According to r²SCAN with HSE06 band edges, an aluminum atom occupying a zinc lattice site (Al(Zn)) in Zn2Si2SbAs3 (space group C2, no. 5) (in the growth that favours it most) has a formation energy with Fermi level in mid gap of 0.70 eV. At the r²SCAN+rVV10 with HSE06 band edges level, a sulfur vacancy (V(S)) in Sb2S3 (space group P-1, no. 2) (site 2i at 0.28 0.43 0.61) (remark: further charges may be stable; From another starting structure this defect rearranged the whole cell, so a lower form exists, its energies are upper limits, and its levels may be wrong) shows a zero phonon line (electron capture at charge +2) of 1.85 eV, a relaxation energy (electron capture at charge +2) of 1.09 eV, an emission peak if radiative (electron capture at charge +2) of 0.77 eV and an emission width at 300 K (electron capture at charge +2) of 0.56 eV. At the r²SCAN+rVV10 level, the (001) surface of CaB2O(OH)6·2H2O (space group P-1, no. 2) (terminated by H over H, O (out of OH), H, H (out of OH) and O) shows an outer atoms move out from slab middle (H) of -0.89 Å. At the r²SCAN with HSE06 band edges level, a nitrogen atom occupying an oxygen lattice site (N(O)) in Ti3W(PO4)6 (space group R3, no. 146) (site 9b at 0.18 0.72 0.83, in the growth that favours it most) shows a formation energy with Fermi level at valence band top (charge +1) of 2.20 eV, a formation energy with Fermi level at valence band top (charge 0) of 3.92 eV and a formation energy with Fermi level at valence band top (charge -1) of 6.21 eV. At the r²SCAN with HSE06 band edges level, a promethium atom occupying a hafnium lattice site (Pm(Hf)) in Hf3SnO8 (space group P2, no. 3) (site 1c at 0.5 0.5 0) shows a zero phonon line (electron capture at charge 0) of 4.48 eV, a relaxation energy (electron capture at charge 0) of 1.19 eV, a mean phonon energy (electron capture at charge 0) of 48 meV, a lower bound on the Huang Rhys factor (electron capture at charge 0) of 24.6, a classical barrier to nonradiative capture (electron capture at charge 0) of 2.29 eV and an emission peak if radiative (electron capture at charge 0) of 3.30 eV. According to r²SCAN with HSE06 band edges, Si vacancy in β-Si3N4 (space group P63/m) has a unpaired electrons (charge -3) of 1 and a unpaired electrons (charge -4) of 0.00. According to r2SCAN meta-GGA, a single iridium impurity atom in D0a Cu3Al (remark: it replaces Cu; with a chemical potential of -0.07 eV for the replaced atom) has a heat of solution from its element of -0.67 eV. At the HSE06 hybrid DFT level, the (100) surface of cristobalite-type BAsO4 (terminated by O over O, from the bulk band edges) shows an ionization potential of 11.3 eV. According to r²SCAN+rVV10, the (10-11) surface of La2Al2I (space group P6_3/mmc, no. 194) (terminated by La over Al) has a tensile surface stress averaged over directions of 0.7 N/m. According to r²SCAN with HSE06 band edges, a titanium vacancy (V(Ti)) in Sr6TiO8 (space group Fm-3m, no. 225) has a zero phonon line (electron capture at charge -3) of 2.57 eV, a relaxation energy (electron capture at charge -3) of 0.82 eV, a mean phonon energy (electron capture at charge -3) of 37 meV, a lower bound on the Huang Rhys factor (electron capture at charge -3) of 22.3, a classical barrier to nonradiative capture (electron capture at charge -3) of 0.93 eV and an emission peak if radiative (electron capture at charge -3) of 1.75 eV. According to r²SCAN+rVV10 with HSE06 band edges, antisite mercury on the magnesium sublattice (Hg(Mg)) in ordered Mg0.5Hg0.5Se (space group P3m1, no. 156) (in the growth that favours it most) has a formation energy with Fermi level in mid gap of 0.05 eV. At the r2SCAN meta-GGA level, Zr8C3N2 (space group C2/m, no. 12) shows a nearest neighbours (Zr–N) of 2.25 Å and a nearest neighbours (Zr–C) of 2.27 Å. At the r²SCAN+rVV10 with HSE06 band edges level, an antimony vacancy (V(Sb)) in GaAl2Sb3 (space group Cc, no. 9) (site 4a at 0.12 0.08 0.37) (remark: further charges may be stable) shows a zero phonon line (electron capture at charge -2) of 0.88 eV, a relaxation energy (electron capture at charge -2) of 0.30 eV, a mean phonon energy (electron capture at charge -2) of 18 meV, a lower bound on the Huang Rhys factor (electron capture at charge -2) of 16.6, a classical barrier to nonradiative capture (electron capture at charge -2) of 0.27 eV and an emission peak if radiative (electron capture at charge -2) of 0.57 eV. According to r2SCAN meta-GGA, the (010) surface of YNiSi3 (space group Cmmm, no. 65) (terminated by 2 Si over Ni) has a work function of 5.3 eV. According to r²SCAN with HSE06 band edges, Mg vacancy in Mg3BN3 (space group P63/mmc) (site 4f at 1/3 2/3 0.12) has an emission width at 300 K (hole capture at charge -2) of 0.45 eV. According to HSE06 hybrid DFT, an aluminum atom occupying a titanium lattice site (Al(Ti)) in tetragonal BaTiO3 (remark: By its imaginary polar vibration the perfect crystal would distort at 0 K, and these numbers are for the undistorted form) has a transition level above valence band (+1/-1) of 0.66 eV and a transition level below conduction band (+1/-1) of 2.70 eV. According to r²SCAN+rVV10 with HSE06 band edges, O vacancy in AsO2 (space group Pnma) (site 4c at 0.41 0.25 0.44, in the growth that favours it most) (remark: further charges may be stable; From another starting structure this defect rearranged the whole cell, so a lower form exists, its energies are upper limits, and its levels may be wrong) has a formation energy with Fermi level in mid gap of 0.33 eV. According to r²SCAN with HSE06 band edges, antisite oxygen on the fluorine sublattice (O(F)) in TmMoO4F (space group C2/m, no. 12) (remark: further charges may be stable; 4f levels left out) has a transition level above valence band (0/-1) of 2.93 eV and a transition level below conduction band (0/-1) of 2.29 eV. According to r²SCAN with HSE06 band edges, antisite bismuth on the calcium sublattice (Bi(Ca)) in Ca2BiVO6 (space group Cmc2_1, no. 36) has an emission width at 300 K (hole capture at charge 0) of 0.66 eV. According to r2SCAN meta-GGA, the (001) surface of Cs2WO4 (space group Pnma) (ending in Cs over 2 O, from the bulk band edges) has an ionization potential of 5.7 eV. At the r2SCAN meta-GGA level, a neutral As vacancy in Cu3AsSe4 (space group I-42m) (As-rich) shows a unrelaxed formation energy of 1.94 eV and a change of net moment of 0.0 μB. According to r²SCAN with HSE06 band edges, Y vacancy in Gd2S3-type Y2O3 (space group Pnma) (site 4c at 0.18 0.25 0.2) (remark: further charges may be stable) has a transition level above valence band (+1/-2) of 0.87 eV, a transition level below conduction band (+1/-2) of 3.41 eV, a transition level above valence band (-2/-3) of 1.18 eV and a transition level below conduction band (-2/-3) of 3.10 eV. According to r²SCAN with HSE06 band edges, antisite scandium on the magnesium sublattice (Sc(Mg)) in spinel MgSc2Se4 (space group Fd-3m, no. 227) has a transition level above valence band (+1/0) of 2.00 eV and a transition level below conduction band (+1/0) of 0.03 eV. According to r²SCAN with HSE06 band edges, antisite indium on the copper sublattice (In(Cu)) in Cu2In2TeS3 (space group C2, no. 5) (in the growth that favours it most) (remark: further charges may be stable) has a formation energy with Fermi level at valence band top (charge +2) of -0.45 eV, a formation energy with Fermi level at valence band top (charge +1) of 0.55 eV and a formation energy with Fermi level at valence band top (charge 0) of 1.25 eV. According to HSE06 hybrid DFT, the (001) surface of CaLu2O4 (space group Pnma, no. 62) (terminated by O over O and Ca, from the bulk band edges) has an ionization potential of 6.7 eV. At the HSE06 hybrid DFT level, Te on Sb's site in Ti2Pd2AlSb (space group I-42d) (remark: further charges may be stable) shows a transition level above valence band (+1/0) of 0.85 eV and a transition level below conduction band (+1/0) of 0.02 eV. According to r²SCAN with HSE06 band edges, a fluorine vacancy (V(F)) in CsSbF4 (space group Pbam, no. 55) (site 4g at 0.11 0.72 0) has a unpaired electrons (charge +1) of 0.00, a unpaired electrons (charge 0) of 1 and a unpaired electrons (charge -1) of 0.00. At the r2SCAN meta-GGA level, the (011) surface of ZnSnAsP (space group I2_12_12_1, no. 24) (terminated by a half-occupied layer of As over Zn) shows an outer atoms move out from slab middle (As) of -0.21 Å. At the r2SCAN meta-GGA level, the (111) surface of Nb3Te (space group Pm-3n, no. 223) (terminated by a half-occupied layer of Nb over Te) shows a work function of 3.6 eV. At the r²SCAN+rVV10 level, the (0001) surface of 2H-NbS2 (terminated by S over Nb, from the bulk band edges) shows an electron affinity of 6.2 eV. At the r²SCAN with HSE06 band edges level, an oxygen vacancy (V(O)) in Bi6MgO8(SO4)2 (space group C2, no. 5) (site 2b at 0 0.28 0.5) (remark: further charges may be stable) shows a zero phonon line (hole capture at charge 0) of 2.38 eV, a relaxation energy (hole capture at charge 0) of 0.98 eV, a mean phonon energy (hole capture at charge 0) of 39 meV, a lower bound on the Huang Rhys factor (hole capture at charge 0) of 25.2, a classical barrier to nonradiative capture (hole capture at charge 0) of 0.49 eV and an emission peak if radiative (hole capture at charge 0) of 1.39 eV. According to r²SCAN+rVV10, the (130) surface of Sr2MgBiSb (space group Cmc2_1, no. 36) (terminated by Sr over Mg) has an outer atoms move out from slab middle (Sr) of -0.13 Å.